CHGNet 0.3.0 (machine-learned potential) gives AlGaP2 (P-4m2) (-1.5% uniaxial strain along [100]) a volume per atom of 20.8 Å³/atom. DFT (PBE) gives LiSn2C4 (Amm2) a volume per atom of 15.7 Å³/atom.